First-principles data

Formula	Symmetry	Method	Result
monoclinic C6H12CaMnO12	No. 15	r2SCAN+U+rVV10	theoretical E_g (monolayer) 3.67 eV; theoretical lowest spin-allowed direct gap of the isolated layer 3.70 eV
Ca2GeBr6	P-31m	HSE06 hybrid DFT	theoretical E_g (monolayer) 4.61 eV
monoclinic EuCaI4	No. 10	HSE06 hybrid DFT	theoretical E_g (monolayer) 3.29 eV
GeAs	R3m	HSE06 hybrid DFT	theoretical E_g (monolayer) 1.95 eV
triclinic C10H14MnO9	No. 2	HSE06 hybrid DFT	theoretical E_g (monolayer) 4.50 eV
VS2	P63/mmc	r2SCAN+rVV10	theoretical E_g (monolayer) 0.48 eV; theoretical lowest spin-allowed direct gap of the isolated layer 0.78 eV
monoclinic CrNiTe4	No. 10	r2SCAN+rVV10	theoretical E_g (monolayer) 0.00 eV
rhombohedral TiS2	No. 166	HSE06 hybrid DFT	theoretical E_g (monolayer) 0.79 eV
orthorhombic HfGeS4	No. 36	HSE06 hybrid DFT	theoretical E_g (monolayer) 1.89 eV
Sr2(CN2)I2	C2/m	HSE06 hybrid DFT	theoretical E_g (monolayer) 5.20 eV
orthorhombic MoCoSeO6	No. 18	HSE06 hybrid DFT	theoretical E_g (monolayer) 3.93 eV
triclinic CoSb2O3Br2	No. 2	r2SCAN+U+rVV10	theoretical E_g (monolayer) 3.03 eV; theoretical monolayer bandgap with SOC 2.97 eV
Pd(AsF6)Br	P1	HSE06 hybrid DFT	theoretical E_g (monolayer) 1.55 eV
CuSbSe2	Pnma	r2SCAN+rVV10	theoretical E_g (monolayer) 0.32 eV; theoretical monolayer bandgap with SOC 0.28 eV
orthorhombic TaO2Cl	No. 63	HSE06 hybrid DFT	theoretical E_g (monolayer) 3.81 eV
triclinic BaSb2F12	No. 2	HSE06 hybrid DFT	theoretical E_g (monolayer) 7.67 eV
In2HfF6	C2/m	r2SCAN+rVV10	theoretical E_g (monolayer) 3.98 eV; theoretical minimum vertical band gap of the free-standing layer 4.31 eV; theoretical monolayer bandgap with SOC 3.96 eV
C3H5CuN4S	P21/c	HSE06 hybrid DFT	theoretical E_g (monolayer) 3.81 eV
triclinic Mn3GeS7	No. 1	HSE06 hybrid DFT	theoretical E_g (monolayer) 1.30 eV
orthorhombic AuBiO3	No. 62	HSE06 hybrid DFT	theoretical E_g (monolayer) 2.25 eV
rhombohedral As2Te3	No. 166	r2SCAN+rVV10	theoretical E_g (monolayer) 0.72 eV; theoretical minimum vertical band gap of the free-standing layer 0.79 eV; theoretical monolayer bandgap with SOC 0.67 eV
monoclinic Ce2CaBr6	No. 12	HSE06 hybrid DFT	theoretical E_g (monolayer) 1.00 eV
monoclinic La2NI2Cl	No. 12	HSE06 hybrid DFT	theoretical E_g (monolayer) 2.84 eV
monoclinic NbTiS4	No. 10	r2SCAN+rVV10	theoretical E_g (monolayer) 0.00 eV